DFT results

Crystal & Symmetry & Case & Functional & Remark & Result \\
\hline
Al3Ti & I4/mmm & free-standing [100] nanowire (d = 0.65 nm), D022 structure, 8 atoms per repeat, as Al6Ti2 & PBEsol on rescaled r2SCAN geometries & not checked against measurements & E − E_bulk per atom at 0 K 1.276 eV/atom; energy relative to bulk, normalised to the nominal surface area (T = 0 K) 2.11 J m⁻² \\
CoSi2 & Fm-3m & free-standing 1.32 nm diameter [110] nanowire, 41 atoms per repeat, as Co14Si27 & RPBE on rescaled r2SCAN geometries & not checked against measurements & energy per atom relative to the bulk crystal at 0 K (excess atoms referenced to Co metal) 0.381 eV/atom; excess energy per unit nominal surface area at 0 K with metallic cobalt as the reference for surplus atoms 1.57 J m⁻² \\
Co & Fm-3m & free-standing [100] nanowire (d = 0.59 nm), 9 atoms in one repeat length & PBEsol & not checked against measurements & E − E_bulk per atom at 0 K 1.444 eV/atom; energy relative to bulk, normalised to the nominal surface area (T = 0 K) 3.27 J m⁻² \\
CoAl & Pm-3m & free-standing [110] nanowire (d = 0.85 nm), Al10Co10 per period, 20 atoms in total & r2SCAN on rescaled PBEsol geometries & not checked against measurements & E − E_bulk per atom at 0 K 0.937 eV/atom; energy relative to bulk, normalised to the nominal surface area (T = 0 K) 2.83 J m⁻² \\
Nb & Im-3m & free-standing 0.63 nm diameter [110] nanowire, 8 atoms per repeat & PBEsol on rescaled r2SCAN geometries & not checked against measurements & E − E_bulk per atom at 0 K 1.893 eV/atom; energy relative to bulk, normalised to the nominal surface area (T = 0 K) 2.67 J m⁻² \\
Ta & Im-3m & suspended (110)-oriented film, 3.98 nm in thickness,, number of atomic layers N = 17 & PBEsol on rescaled r2SCAN geometries & not checked against measurements & E − E_bulk per atom at 0 K 0.145 eV/atom; energy relative to bulk, normalised to the nominal surface area (T = 0 K) 2.59 J m⁻² \\
MoP & P-6m2 & free-standing 0.59 nm diameter [0001] nanowire, 6 atoms per repeat, as Mo3P3 & PBEsol on rescaled r2SCAN geometries & not checked against measurements & E − E_bulk per atom at 0 K 1.250 eV/atom; energy relative to bulk, normalised to the nominal surface area (T = 0 K) 2.07 J m⁻² \\
PtSi & Pnma & suspended (001)-oriented film, 0.6 nm in thickness,, 8-atomic-layer slab, Si-terminated on both sides, unrelaxed spacing of 0.66 Å to the subsurface Pt layer & r²SCAN & not checked against measurements & E − E_bulk per atom at 0 K 0.498 eV/atom; energy relative to bulk, normalised to the nominal surface area (T = 0 K) 1.57 J m⁻² \\
NiSi & Pnma & free-standing 0.84 nm thick (001) film, 12 atomic layers, both faces Si-terminated and cut 0.59 Å above the next Ni layer & PBEsol on rescaled r2SCAN geometries & not checked against measurements & E − E_bulk per atom at 0 K 0.383 eV/atom; energy relative to bulk, normalised to the nominal surface area (T = 0 K) 2.17 J m⁻² \\
RhAl & Pm-3m & free-standing [100] nanowire (d = 0.58 nm), Al3Rh3 per period, 6 atoms in total & RPBE on rescaled r2SCAN geometries & not checked against measurements & E − E_bulk per atom at 0 K 1.202 eV/atom; energy relative to bulk, normalised to the nominal surface area (T = 0 K) 2.07 J m⁻² \\
WC & P-6m2 & suspended (11-20)-oriented film, 1.75 nm in thickness,, number of atomic layers N = 12 & RPBE on rescaled r2SCAN geometries & not checked against measurements & E − E_bulk per atom at 0 K 0.265 eV/atom; energy relative to bulk, normalised to the nominal surface area (T = 0 K) 3.50 J m⁻² \\
Pt & Fm-3m & free-standing 0.46 nm diameter [110] nanowire, 3 atoms per repeat & PBEsol & not checked against measurements & E − E_bulk per atom at 0 K 2.077 eV/atom; energy relative to bulk, normalised to the nominal surface area (T = 0 K) 2.52 J m⁻² \\
Cu & Fm-3m & suspended (111)-oriented film, 0.83 nm in thickness,, number of atomic layers N = 4 & RPBE on rescaled r2SCAN geometries & not checked against measurements & E − E_bulk per atom at 0 K 0.199 eV/atom; energy relative to bulk, normalised to the nominal surface area (T = 0 K) 1.09 J m⁻² \\
TiAl & P4/mmm & free-standing [110] nanowire (d = 0.76 nm), indices of the four-atom cell, 8 atoms per repeat, as Al4Ti4 & RPBE on rescaled r2SCAN geometries & not checked against measurements & E − E_bulk per atom at 0 K 0.986 eV/atom; energy relative to bulk, normalised to the nominal surface area (T = 0 K) 1.83 J m⁻² \\
VSi2 & P6222 & free-standing [2-1-10] nanowire (d = 0.46 nm), V2Si4 per period, 6 atoms in total & RPBE on rescaled r2SCAN geometries & not checked against measurements & E − E_bulk per atom at 0 K 1.173 eV/atom; energy relative to bulk, normalised to the nominal surface area (T = 0 K) 1.69 J m⁻² \\
Ru & P63/mmc & free-standing [2-1-10] nanowire (d = 1.51 nm), 36 atoms in one repeat length & PBEsol on rescaled r2SCAN geometries & not checked against measurements & E − E_bulk per atom at 0 K 0.768 eV/atom; energy relative to bulk, normalised to the nominal surface area (T = 0 K) 3.48 J m⁻² \\
TiSi2 & Fddd & suspended (111)-oriented film, 1.24 nm in thickness,, a < b < c setting, 20 atomic planes, Si-terminated top and bottom, as-cut spacing of 0.28 Å to the next Si plane & r²SCAN & not checked against measurements; partly reconstructed from the ideal cut & excess energy with respect to bulk at 0 K with diamond-cubic silicon as the reference for surplus atoms 0.280 eV/atom; excess energy normalized by nominal surface area (T = 0 K, extra atoms referred to diamond-phase Si) 1.99 J m⁻² \\
MoSi2 & I4/mmm & suspended (110)-oriented film, 1.36 nm in thickness,, number of atomic layers N = 6 & r²SCAN & not checked against measurements & E − E_bulk per atom at 0 K 0.282 eV/atom; energy relative to bulk, normalised to the nominal surface area (T = 0 K) 2.30 J m⁻² \\
Mo3Al & Pm-3n & free-standing [100] nanowire (d = 0.79 nm), Al4Mo12 per period, 16 atoms in total & PBEsol on rescaled r2SCAN geometries & not checked against measurements & E − E_bulk per atom at 0 K 1.551 eV/atom; energy relative to bulk, normalised to the nominal surface area (T = 0 K) 3.28 J m⁻² \\
TaP & I41md & free-standing 0.5 nm thick (100) film, 3 atomic layers & RPBE on rescaled r2SCAN geometries & not checked against measurements & E − E_bulk per atom at 0 K 1.024 eV/atom; energy relative to bulk, normalised to the nominal surface area (T = 0 K) 2.56 J m⁻² \\
NbSi2 & P6222 & suspended (0001)-oriented film, 0.66 nm in thickness,, number of atomic layers N = 3 & RPBE on rescaled r2SCAN geometries & not checked against measurements & E − E_bulk per atom at 0 K 0.587 eV/atom; energy relative to bulk, normalised to the nominal surface area (T = 0 K) 2.08 J m⁻² \\
NbAs & I41md & free-standing [110] nanowire (d = 1.29 nm), Nb18As18 per period, 36 atoms in total & RPBE on rescaled r2SCAN geometries & not checked against measurements; partly reconstructed from the ideal cut & E − E_bulk per atom at 0 K 0.404 eV/atom; energy relative to bulk, normalised to the nominal surface area (T = 0 K) 1.16 J m⁻² \\
TaN & P-6m2 & suspended (10-10)-oriented film, 1.78 nm in thickness,, 14-atomic-layer slab, asymmetrically terminated, topmost layer Ta & r²SCAN & not checked against measurements & E − E_bulk per atom at 0 K 0.231 eV/atom; energy relative to bulk, normalised to the nominal surface area (T = 0 K) 3.05 J m⁻² \\
RuAl & Pm-3m & free-standing [110] nanowire (d = 0.57 nm), Al4Ru4 per period, 8 atoms in total & RPBE on rescaled r2SCAN geometries & not checked against measurements & E − E_bulk per atom at 0 K 1.425 eV/atom; energy relative to bulk, normalised to the nominal surface area (T = 0 K) 2.38 J m⁻² \\
PtAl & P213 & free-standing [111] nanowire (d = 0.42 nm), Al4Pt4 per period, 8 atoms in total & RPBE on rescaled r2SCAN geometries & not checked against measurements; partly reconstructed from the ideal cut & E − E_bulk per atom at 0 K 1.425 eV/atom; energy relative to bulk, normalised to the nominal surface area (T = 0 K) 1.60 J m⁻² \\
NiAl & Pm-3m & free-standing 3.06 nm thick (111) film, 37 atomic layers, both faces Al-terminated & PBEsol on rescaled r2SCAN geometries & not checked against measurements & energy per atom relative to the bulk crystal at 0 K (excess atoms referenced to Al metal) 0.079 eV/atom; excess energy per unit nominal surface area at 0 K with metallic aluminum as the reference for surplus atoms 1.66 J m⁻² \\
Mo & Im-3m & suspended (111)-oriented film, 1.18 nm in thickness,, number of atomic layers N = 13 & RPBE on rescaled r2SCAN geometries & not checked against measurements & E − E_bulk per atom at 0 K 0.472 eV/atom; energy relative to bulk, normalised to the nominal surface area (T = 0 K) 2.82 J m⁻² \\
Al & Fm-3m & free-standing [110] nanowire (d = 0.76 nm), 8 atoms in one repeat length & r²SCAN & not checked against measurements & E − E_bulk per atom at 0 K 0.588 eV/atom; energy relative to bulk, normalised to the nominal surface area (T = 0 K) 1.12 J m⁻² \\
NbP & I41md & suspended (112)-oriented film, 1.09 nm in thickness,, 10-atomic-layer slab, asymmetrically terminated, topmost layer Nb & RPBE on rescaled r2SCAN geometries & not checked against measurements & E − E_bulk per atom at 0 K 0.347 eV/atom; energy relative to bulk, normalised to the nominal surface area (T = 0 K) 1.87 J m⁻² \\
TaAs & I41md & free-standing 0.8 nm diameter [110] nanowire, 14 atoms per repeat, as Ta7As7 & PBEsol on rescaled r2SCAN geometries & not checked against measurements; partly reconstructed from the ideal cut & E − E_bulk per atom at 0 K 0.719 eV/atom; energy relative to bulk, normalised to the nominal surface area (T = 0 K) 1.34 J m⁻² \\
Ag & Fm-3m & free-standing [111] nanowire (d = 1.31 nm), 55 atoms in one repeat length & RPBE on rescaled r2SCAN geometries & not checked against measurements & E − E_bulk per atom at 0 K 0.238 eV/atom; energy relative to bulk, normalised to the nominal surface area (T = 0 K) 0.68 J m⁻² \\
Au & Fm-3m & free-standing [100] nanowire (d = 0.47 nm), 4 atoms in one repeat length & r²SCAN & not checked against measurements & E − E_bulk per atom at 0 K 1.345 eV/atom; energy relative to bulk, normalised to the nominal surface area (T = 0 K) 1.43 J m⁻² \\